## HoCo2Ge2 in I4/mmm
DFT-PBEsol results
resistivity ρ at 300 K: 17.4 uOhm cm

## monoclinic Er3TlTe2 in C2/m
r2SCAN+rVV10 results
heat of formation: -1.19 eV/atom

## NiPdTe in P4/nmm, (201) surface, no spin
DFT-r2SCAN results
E_vac − EF: 4.69 eV

## Y2Hf2O5S2 in I4/mmm
DFT-r2SCAN results
r2SCAN electronic dielectric constant: 4.79

## monoclinic Pt6Ca2Si in C2/m
Meep, on r2SCAN results
ER of the wire-grid polarizer (WGP) at 365 nm: 25.9 dB
wire-grid transmission for the passed polarisation at 365 nm: 66 %

## RaZnBi2 in I4/mmm
r2SCAN+rVV10 results
net magnetization: 0.00 μ_B/atom

## rhombohedral Te4O9 in R-3
r2SCAN+rVV10 results
calculated Eg^dir: 2.98 eV

## alpha-Al2O3 in R-3c
Boltzmann equation in r2SCAN results
coherence fraction κC/(κP + κC) at 300 K from r2SCAN BTE calculations: 1.71 %
ratio of maximum to minimum directional lattice thermal conductivity at 300 K from the Boltzmann transport equation with the r2SCAN functional: 1.10
smallest eigenvalue of the κL tensor at 300 K (r2SCAN-BTE): 34.64 W/(m·K)
mean ratio of phonon line width to phonon frequency at 300 K (DFT-BTE, r2SCAN): 0.73 %
average lattice thermal conductivity at 300 K from the Boltzmann transport equation with r2SCAN: 35.81 W/(m·K)
expt.: thermal conductivity 36 W/(m K) (α, 298 K, dense)

## triclinic Tl2Te3O7 in P-1, gap: HSE06, wavelength: 193, period: 100, width: 30, height: 150
an index that was given by hand results
remark: with an index that was given by hand
ER of the wire-grid polarizer (WGP) at 193 nm: 31.5 dB
wire-grid transmission for the passed polarisation at 193 nm: 30 %
193 nm refractive index (RI) of the film: 2.01
optical constant k of the film at 193 nm: 1.12

## tetragonal AlGaCu2Se4 in I-4
strained cells' stresses (r2SCAN+rVV10) results
longitudinal modulus CL as entered in AMSET: 117 GPa

## SnGeO4 in Cmmm
AMSET without the carriers' screening of phonons (r2SCAN's bands fitted to HSE06's, with spin-orbit coupling) results
electron mobility at 900 K (AMSET): 26 cm²/(V s)
(S²σ)_max (n-type, T = 900 K, AMSET): 2.7 μW/(cm K²)
S (AMSET, ne = 10¹⁹ cm⁻³, T = 900 K): -238 μV/K
peak n-type ZT at 900 K with an assumed lattice thermal conductivity: 0.20
AMSET electron mobility along the second-best axis at 900 K: 25 cm²/(V s)
polar optical phonon scattering rate of electrons in the pure crystal at 900 K: 260.6 per ps

## BaCdGeSe4 in Ama2
r2SCAN+rVV10 results
heat of formation: -1.09 eV/atom

## tetragonal GaBe2CuSe4 in I-42m, temperature: 300, mass of: Be, mass: 24.3
Boltzmann equation in r2SCAN, with Be's mass set to 24.3 results
coherence fraction κC/(κP + κC) at 300 K from r2SCAN BTE calculations with one element's mass modified: 1.00 %
four-phonon contribution to the total scattering rate of heat-carrying phonons at 300 K with one element's mass modified (BTE, r2SCAN): 10.0 %
Λ50 at 300 K (phonon BTE, r2SCAN, mass of one element changed): 129.0 nm
κph,a (300 K, r2SCAN BTE, modified mass for one atomic species): 16.01 W/(m·K)
b-axis lattice thermal conductivity at 300 K (BTE, r2SCAN) with the atomic mass of one element changed: 16.01 W/(m·K)
phonon thermal conductivity in the c direction at 300 K from the BTE with r2SCAN force constants and one element assigned a different mass: 13.37 W/(m·K)

## orthorhombic Nb3TiC4 in Cmmm
DFT-PBEsol results
B0: 308 GPa

## orthorhombic SnPd2Ba in Pmmn
r2SCAN+rVV10 results
ρ_calc: 7.66 g/cc
ΔE vs. competing phases: -17 meV per atom
crystal binding energy relative to isolated atoms: 4.40 eV/atom
N(EF): 0.64 per eV per atom

## hexagonal Li2O2
Boltzmann transport at a constant relaxation time (r2SCAN's bands fitted to HSE06's, with spin-orbit coupling) results
hole conductivity effective mass at p = 10²¹ cm⁻³ and 600 K: 3.43 m_0
thermoelectric power for 10²¹ holes/cm³ at 600 K assuming a constant relaxation time: 253.7 μV/K
n-type power factor anisotropy at 600 K (best-axis peak over worst-axis value at the same doping): 7.6
p-type power factor anisotropy at 600 K (best-axis peak over worst-axis value at the same doping): 1.0
Nv*K* (n-type, n = 10²¹ cm⁻³, T = 600 K): 1.7
hole complexity factor at 600 K and p = 10²¹ cm⁻³: 3.3